DFT results

When BiCrHfO₆ (bismuth chromium hafnium oxide) (P4₂nm) is calculated with r2SCAN+U, the formation energy is -2.3 eV per atom. We ran DFT-r2SCAN on Ho2Pd2Pb (P4/mbm) and found that its permittivity at 633 nm (ε1) is -0.26 and its permittivity at 633 nm (ε2) is 18. We ran r2SCAN+U on CaCo(AsO₄)F (C2/c) and found that its energy above hull is 0.0 meV/atom and its density is 4.31 g/cm³. We ran r2SCAN+rVV10 on CsRbSe₂ (cesium rubidium selenide) (P6̄2m) and found that its hole mass (along c) is 1.1 m_e. We ran r2SCAN+rVV10 shifted to the HSE06 gap on CsPaI₆ (cesium protactinium iodide) (R3̄m) and found that its refractive index at 589 nm (across c) is 2.26 and its refractive index at 589 nm (along c) is 2.27. When YScGeO5 (C2/c) is calculated with DFT-r2SCAN, the electron mass (at 14° from a) is 0.45 m_e, the electron mass (at 14° from the normal to the ab plane) is 0.51 m_e and the electron mass (along b) is 0.54 m_e. We ran DFT-r2SCAN on Ba₃TeO₆ (P2₁/c) and found that its electron mass (at 11° from the normal to the ab plane) is 0.63 m_e, its electron mass (along b) is 0.66 m_e and its electron mass (at 11° from a) is 0.71 m_e. We ran DFT-r2SCAN on the Sc-Nb-Mn compound ScNb₂Mn₃ (P4/mmm) and found that its absorption of a small sphere in water (400 to 700 nm) is 15 μm²/μm³ and its absorption of a small sphere in water (700 to 1350 nm) is 6.0 μm²/μm³.